{"compound": "CNaNpO5 (100) surface", "space_group": "Pmn21", "system": "7.3 Å film", "method": "HISS", "ionization potential [eV]": 3.44}
{"compound": "indium gallium sulfide (InGaS2)", "space_group": "P63mc", "system": "sheet, 2 layers", "method": "vdW-DF-cx", "remark": "doubtful", "ionization potential [eV]": 6.23}
{"compound": "lead diselenide (100) surface", "space_group": "I4/mcm", "system": "12.8 Å film", "method": "HSE06 hybrid DFT", "ionization potential [eV]": 5.11}
{"compound": "Al4As3GaP2 (100) surface", "space_group": "Imm2", "system": "5.9 Å film", "method": "r2SCAN meta-GGA", "ionization potential [eV]": 5.64}
{"compound": "ScSb3Se4Te2", "space_group": "Pm", "system": "sheet, 1 layer", "method": "r2SCAN+D3(BJ)", "remark": "doubtful", "ionization potential [eV]": 4.78}
{"compound": "palladium thallium chloride (PdTl2Cl6)", "space_group": "Fm-3m", "system": "(110) facet, 13.7 Å film", "method": "MGGAC", "ionization potential [eV]": 7.68}
{"compound": "La2OS2 (010) surface", "space_group": "Cmc21", "system": "15.3 Å film", "method": "MVS", "ionization potential [eV]": 5.05}
{"compound": "InAl4As3Sb2", "space_group": "Cm", "system": "(010) surface, 4.2 Å film", "method": "BLYP+D3", "ionization potential [eV]": 4.90}
{"compound": "rubidium zinc phosphide (RbZnP)", "space_group": "P63/mmc", "system": "(11-20) facet, 10.1 Å film", "method": "PBEsol+U", "ionization potential [eV]": 3.58}
{"compound": "Br2Cl2CuRb2 (001) surface", "space_group": "Cmce", "system": "7.1 Å film", "method": "GGA-PBEsol", "ionization potential [eV]": 5.90}
{"compound": "BaMnAs2O8", "space_group": "C2/m", "system": "(100) surface, 12.1 Å film", "method": "r2SCAN+rVV10", "remark": "not the ground state", "ionization potential [eV]": 6.93}
{"compound": "MgAuP", "space_group": "P3m1", "system": "(11-20) surface, 4.1 Å film", "method": "GGA-PBEsol", "ionization potential [eV]": 5.17}
{"compound": "AlAs3In4P2 (010) surface", "space_group": "Cm", "system": "8.4 Å film", "method": "r2SCAN meta-GGA", "ionization potential [eV]": 5.39}
{"compound": "mercury zinc telluride (HgZn2Te3)", "space_group": "Imm2", "system": "(010) facet, 19.7 Å film", "method": "GGA-PBEsol", "ionization potential [eV]": 4.93}
{"compound": "In5P2As3", "space_group": "I-4m2", "system": "(100) surface, 4.2 Å film", "method": "GGA-PBEsol", "ionization potential [eV]": 5.14}
{"compound": "HfS2Se4Sn2", "system": "sheet", "method": "optB88-vdW", "ionization potential [eV]": 6.09}
{"compound": "magnesium beryllium selenide (MgBe2Se3)", "space_group": "Cc", "system": "(010) facet, 11.5 Å film", "method": "HSE06 hybrid DFT", "ionization potential [eV]": 6.38}
{"compound": "Mg2Se2Te3Zn3 (11-20) surface", "space_group": "R3m", "system": "8.5 Å film", "method": "DFT-LDA", "ionization potential [eV]": 5.65}
{"compound": "At2Cd", "space_group": "R-3m", "system": "sheet, 4 layers", "method": "DFT-LDA", "ionization potential [eV]": 5.84}
{"compound": "potassium cadmium bismuth chloride (KCdBiCl6)", "space_group": "P312", "system": "(11-20) facet, 13.8 Å film", "method": "HSE06 hybrid DFT", "ionization potential [eV]": 7.91}
{"compound": "CGe9", "system": "(010) film, about 8 Å thick, with Si for the outermost Ge", "method": "MS-PBEl", "ionization potential [eV]": 4.68}
{"compound": "rubidium potassium beryllium arsenide (Rb2K2BeAs2)", "space_group": "R-3m", "system": "(11-20) facet, 11.4 Å film", "method": "GGA-PBEsol", "ionization potential [eV]": 2.63}
{"compound": "lutetium pyrosilicate (010) surface", "space_group": "P21/c", "system": "10.6 Å film", "method": "HSE06 hybrid DFT", "ionization potential [eV]": 7.77}
{"compound": "barium orthosilicate (010) surface", "space_group": "P21/m", "system": "8.5 Å film", "method": "HLE16", "ionization potential [eV]": 6.54}
{"compound": "lithium azide (LiN3)", "space_group": "C2/m", "system": "(010) facet, 11.5 Å film", "method": "HSE06 hybrid DFT", "ionization potential [eV]": 6.64}
{"compound": "scandium indium nitride (Sc3InN4)", "space_group": "I4/mmm", "system": "(100) facet, 4.5 Å film", "method": "GGA-PBEsol", "ionization potential [eV]": 3.98}
{"compound": "indium gallium arsenide (InGa2As3)", "space_group": "C2", "system": "(100) facet, 18.4 Å film", "method": "SG4", "ionization potential [eV]": 4.68}
{"compound": "MgS", "space_group": "P63mc", "system": "(10-10) surface, 6.9 Å film", "method": "r2SCAN meta-GGA", "ionization potential [eV]": 6.92}
{"compound": "Mo5Se9Te", "space_group": "Cm", "system": "sheet, 1 layer", "method": "DFT-LDA", "remark": "doubtful", "ionization potential [eV]": 5.70}
{"compound": "Al2MnWO8", "space_group": "Cmmm", "system": "(010) surface, 9.7 Å film", "method": "AM05", "ionization potential [eV]": 6.49}
{"compound": "palladium(II) selenide (101) surface", "space_group": "P42/mmc", "system": "6.3 Å film", "method": "r2SCAN+SOC", "ionization potential [eV]": 5.29}
{"compound": "Ba2SeTe (001) surface", "space_group": "Pmmn", "system": "9.6 Å film", "method": "TASK", "ionization potential [eV]": 4.15}